Calculated properties

NiAl2 (Cmmm)
functional: DFT-HSE06
remark: without LO-TO splitting
highest zone-center phonon: 404 cm⁻¹

VRuPtAu (Pmmm), +1.5% biaxial strain in the (100) plane
functional: DFT-r2SCAN
remark: doubtful; without LO-TO splitting
highest zone-center phonon: 203 cm⁻¹

BaLaNO (R3m)
functional: AM05
remark: without LO-TO splitting
highest zone-center phonon: 453 cm⁻¹

ZrNbAlC (P-6m2)
functional: SevenNet-0 (machine-learned potential)
remark: without LO-TO splitting
highest zone-center phonon: 527 cm⁻¹

RbZnSb (F-43m)
functional: DFT-PBEsol
remark: without LO-TO splitting
highest zone-center phonon: 132 cm⁻¹

GaSe (Fm-3m)
functional: DFT-r2SCAN
remark: without LO-TO splitting
highest zone-center phonon: 80 cm⁻¹
measured: GaSe (ε, P-6m2): highest zone-centre phonon 308 cm⁻¹ (298 K, A1' mode, Raman)

TaReS3Se (P3m1)
functional: r²SCAN+D3(BJ)
remark: without LO-TO splitting
highest zone-center phonon: 406 cm⁻¹

KLiSe6At2 (R3)
functional: PET-MAD-S 1.6 (machine-learned potential)
remark: without LO-TO splitting
highest zone-center phonon: 345 cm⁻¹